With ωB97X-D3(BJ), we obtain for gaseous Hf(NH3)⁺ (doublet, cation of: amminehafnium) a Hirshfeld atomic charge of Hf of 0.62 e, a partial charge carried by the NH₃ ligand in the Hirshfeld scheme of 0.38 e, a spin population (Hirshfeld) of the hafnium atom of 0.97 and a Hirshfeld spin population on the NH3 ligand of 0.03. With RPBE//rev-vdW-DF2, we obtain for the reaction RhCp(CO)2* → RhCp(CO)* + CO* on Rh(111) precovered with 1.3 (Cp) per nm² (1.57 nm² of surface per periodic cell) (remark: it may split as it lands) an activation energy from the adsorbed reactant of 0.09 eV. With r2SCAN+rVV10, we obtain for bis(tert-butylimido)bis(dimethylamido)molybdenum adsorbed on a full inhibitor layer of bis(dimethylamino)dimethylsilane (bound by SiMe2(NMe2)2 → SiC4H12N* + C2H6N*; 1.3 per nm²) on bare W(110) (1.48 nm² cell) a closest H···H contact between the adsorbed molecule and the inhibitor layer of 2.11 Å, a Mo height of the precursor above the pristine layer's top heavy atom of 3.9 Å and a total Bader charge of the adsorbed molecule of 0.00 e. With PBEsol ΔSCF on r2SCAN geometries, we obtain for an O atom (bonded to 3 Al at 1.81 to 1.86 Å; 5.1 Å into the amorphous Al2O3 from the electrode's outer plane) in a stack of TaN(001)/a-Al2O3/TaN(001) (+4.8 O/nm²) (remark: atoms' shifts narrowly missed their lab check; one small model of the interface; the stack has a lower, rebuilt form; the shift's zero is unsure by a few tenths of an eV) an O 1s core-level shift with respect to the mean binding energy in a-Al2O3 3–5.5 Å from the metal of 0.12 eV, an O 1s binding energy shift due to initial-state effects, relative to the mean over O atoms in the amorphous Al2O3 lying 3 to 5.5 Å from the metal of 0.14 eV and a screening contribution to the O 1s binding energy shift relative to the average at 3–5.5 Å from the metal in amorphous Al2O3 of -0.02 eV. Calculations on the reaction Si-O + H2O → Si-OH + H-O of one molecule with one Si-O bond in a-HfSiO4 (one reaction site chosen for a low transition state: 1.59 Å bond, attacked Si 4-fold coordinated by O, leaving O linked to 1 Si and 1 Hf at 117° from the bond) with PBE0-D3(BJ) on r2SCAN+rVV10 geometries (remark: the same calculation in r2SCAN+rVV10 missed its lab check on reaction energies; a learned potential made the glass; other bonds change too; the search is unsure in glasses with a metal; the attacked bond doesn't fully break) yield a product-state energy with the free molecule plus empty glass as the zero of energy (negative = more stable) of -0.37 eV. Calculations on an In atom (bonded to 5 O at 2.05 to 2.30 Å) in non-crystalline In–Ga–Zn oxide with [In]:[Ga]:[Zn] = 2:2:1 (melt-quench model no. 7, without defects) with r2SCAN (remark: such values missed their lab check, which had only other elements; a learned potential made the glass) yield a C_Q (e²qQ/h) of ¹¹⁵In of -384 MHz and an EFG asymmetry parameter η of 0.10. Calculations on the reaction Ru(tmm)(CO)3 → C7H5O3Ru* + H* (by C-H scission; Ru(tmm)(CO)3 = tricarbonyl(trimethylenemethane)ruthenium) at a full inhibitor layer of ethanethiol (bound by EtSH → C2H5S* + ½ H2; 6.3 per nm²) on clean Ru(0001) (cell footprint 1.57 nm²) with r2SCAN+rVV10 (remark: not checked against measurements; a higher saddle may lie on the way; the inhibitors move aside, over an unknown barrier) yield a saddle-point energy relative to the isolated reactants of 2.58 eV, a reaction barrier from the adsorbed state of 3.01 eV and an increase in TS energy caused by the inhibitor, relative to the uninhibited surface, each at its best site of 6.21 eV. With r2SCAN ΔSCF on r2SCAN+rVV10 geometries, we obtain for a surface Al atom (bonded to F and 4 O, and to O of the adsorbate; 1.8 Å below the adsorbate-free surface's top heavy atom) beside intact adsorbed CoCp(CO)2 on amorphous Al2O3 with 7.2 F atoms/nm² (adsorbed at a surface density of 0.90 × 10¹⁴ per cm²) (remark: its lab check passed, but had no case like this; one small patch, and a learned potential made the glass; the surface is metastable, as it has a lower form; its calibration, in a metal, may not carry over; a bond of the surface opens) an Al 2p3/2 binding energy (referenced to the vacuum level of the adsorbate-free surface, calibrated to one measured line) of 81.78 eV. With transition-state theory on rev-vdW-DF2//r2SCAN+rVV10, we obtain for the reaction MoO2Cl2 → MoO2Cl* + Cl* at a full inhibitor layer of trimethoxy(phenyl)silane (bound by SiPh(OMe)3 → SiC9H13O3* + ½ H2; 1.3 per nm²), less one molecule per cell, on bare Mo(110) (1.54 nm² cell, gas at 10 Pa) (remark: not checked against measurements; an upper limit; with estimated vibrations) a log10 of the probability of reaction per gas-surface collision at 400 °C of 0.0. Calculations on the dissociation of [Zn(C6H4O2)(H2O)4] into [Zn(C6H4O2)(OH)(H2O)]⁻, H⁺ and 2 H2O in water (ligand, in any protonation state: catecholate) with LC-ωPBE-D3(BJ)/SMD//B3LYP-D4 with no outer waters and a literature proton hydration energy (remark: the same calculation in ωB97M-V/SMD missed its lab check; the method's mean absolute error on like measurements is 4.1 log units) yield a pKa (25 °C) of 6.7. Calculations on a Ga atom (neighbours O at 1.91, 1.92, 1.99 and 2.16 Å; nearest metal Ga at 2.98 Å; 2.01 Å from the defect) with the most spin in its sphere at an O vacancy holding one H (charge 0; as H on metal; the missing O was bonded to 3 Ga; nearest metals Ga at 1.9 Å, Ga at 2.0 Å, Ga at 2.4 Å, Ga at 3.4 Å and Ga at 3.6 Å) in amorphous Ga2O3 with HSE06 on r2SCAN geometries (remark: not checked against measurements; a learned potential made the glass; it may ionize in a larger cell; this method's Ga and In couplings were 30 to 70% too small in two measured radicals; the isotropic part lacks core polarization; this form is never the stable one in HSE06) yield an A_iso(⁶⁹Ga) of 4627 MHz, a smallest-magnitude ⁶⁹Ga A-tensor principal value of 4578 MHz, a ⁶⁹Ga hyperfine coupling A_yy (intermediate-magnitude principal value) of 4579 MHz and a ⁶⁹Ga hyperfine tensor eigenvalue of greatest magnitude of 4725 MHz. Calculations on CH3N(ads) → CH2N(ads) + H(ads) on Si-terminated tetragonal WSi2(112) with RPBE//rev-vdW-DF2 (remark: the surface itself rearranges) yield an activation energy from the adsorbed reactant of 1.34 eV. Calculations on an isolated neutral F–Kr atom pair (for the lowest state found, signed by the polarity of the krypton end) with scalar-relativistic r2SCAN yield a net electric dipole at a pair distance of 1 Å of 0.02 D, a net electric dipole at a pair distance of 1.1 Å of -0.18 D, a net electric dipole at a pair distance of 1.2 Å of -0.44 D, a net electric dipole at a pair distance of 1.3 Å of -0.62 D, a net electric dipole at a pair distance of 1.4 Å of -0.31 D and a net electric dipole at a pair distance of 1.5 Å of 0.31 D. Calculations on an O atom (neighbours Ga at 1.82 Å (which has 3 O), Ga at 1.85 Å (4 O), In at 2.28 Å (5 O); 3.26 Å from the defect) at an O vacancy (charge +1; the missing O was bonded to 1 Ga and 3 Zn; nearest metals Ga at 1.8 Å, Zn at 1.9 Å, Zn at 2.3 Å, Zn at 2.7 Å and Zn at 3.0 Å) in amorphous In-Ga-Zn oxide (In:Ga:Zn = 1:3:6) with r2SCAN (remark: not checked against measurements; a learned potential made the glass; this form is never the stable one in HSE06) yield an isotropic hyperfine interaction constant of the ¹⁷O nucleus of -23.5 MHz, a ¹⁷O hyperfine tensor eigenvalue closest to zero of -14.8 MHz, a ¹⁷O hyperfine tensor eigenvalue of second-largest magnitude of -15.1 MHz and a largest-magnitude ¹⁷O A-tensor principal component of -40.7 MHz. With r2SCAN+SOC, we obtain for antiperovskite Y3InC (r2SCAN-optimized geometry) (remark: its Fermi surface is small, so slight doping could change this greatly) a resistivity–mean free path product, constant-λ approximation of 297 ×10⁻¹⁶ Ω m². Calculations on a surface Co atom (bonded to 7 Si, and to S of the adsorbate; 0.6 Å below the adsorbate-free surface's top heavy atom) beside intact adsorbed SO2 on CoSi2(111) (bare, Si-Co-Si termination) (adsorbed at a surface density of 0.91 × 10¹⁴ per cm²) with r2SCAN ΔSCF on r2SCAN+rVV10 geometries (remark: its lab check passed, but had no case like this) yield a Co 2p3/2 CLS relative to the substrate component of 0.15 eV, an initial-state term of ΔE_B(Co 2p3/2) relative to the substrate line of 0.20 eV and a final-state (screening) contribution to the Co 2p3/2 binding energy shift from the substrate line of -0.05 eV. With r2SCAN-D4//ωB97X-D3(BJ), we obtain for the gas-phase addition MoO2F2 + CH3OH → Mo(OHCH2O)(OH)F2 (remark: not checked against measurements) a ΔH_rxn at 298 K of 90.9 kJ mol⁻¹. With RPA@PBEsol//r2SCAN+rVV10, we obtain for acetic acid adsorbed on α-cristobalite SiO2(101) with 2.4 OSiMe3 and 2.4 OH per nm² (coverage 0.61 per nm², intact) (remark: not checked against measurements; distant slab atoms move, so it may depend on the cell's size; one of several forms of this termination; at best metastable, as a reacted form is lower in r2SCAN+rVV10) an E_ad (negative values indicate attraction to the surface) of -0.62 eV. Calculations on isolated Rh atom on substrate-free 1H-MoTe2 single layer with a through-thickness Te divacancy, one Te atom missing from each face at the same lateral site (landing site, 61 atoms in the sheet supercell) with HSE06+rVV10 on r2SCAN+rVV10 geometries yield a HOMO energy referenced to vacuum at the atom-bearing face of -5.23 eV and an absolute LUMO level on the vacuum scale, atom side of -3.83 eV. Calculations on HF-mediated Si–O bond scission in the SiO2 model cluster Si(OSiH3)(OH)2-OSiH3 in water (3 extra explicit H2O, [etchant] = 1 M, associative pathway) with DLPNO-CCSD(T)/CBS//B3LYP-D4 plus ωB97M-V/SMD solvation (remark: this method missed its lab check; in ωB97M-V/SMD it lies below a neighboring minimum, so is no barrier from that side) yield a G_rel of the 2nd TS (H transfer, 25 °C, reference: reactants at infinite separation) of 51.9 kJ mol⁻¹. With r2SCAN, we obtain for HfO2 (space group P21/c) (baddeleyite structure, a < b < c, β = 100°, (110)[00-1] shear, all other stress components relaxed) an effective elastic constant of the slowest sound wave at shear strain γ = 10.5% of 31.5 GPa. With r2SCAN, we obtain for substitutional Zr at the Ni site of the Σ5 (210)[001] symmetric tilt grain boundary in CsCl-type NiAl (one solute per 0.73 nm² of GB, occupying the most loosely packed Ni site) (remark: not checked against measurements; a lower, rearranged form isn't counted) an E_seg relative to a substitutional site in bulk NiAl (negative if bound) of -0.94 eV. Calculations on a Si dangling bond (backed by two Si and one O) with Sb in place of the Si near the interface of HfO2 on Si(001) (0.5 Å into the silicon from its upper (001) interface with HfO2 (interface 1)) with r2SCAN (remark: one site in one model; shallow levels aren't counted) yield a charge state stable for all Fermi levels in the Si band gap of 0.00 e. Calculations on the gas-phase reaction MoCl5 + H2O2 → Mo(OOH)Cl4 + HCl with PW6B95-D3(BJ)//ωB97X-D3(BJ) (remark: the same calculation in ωB97M-V missed its lab check on activation energies) yield a 298 K activation enthalpy for the doublet channel measured from the separated-reactant asymptote of 19.7 kJ mol⁻¹.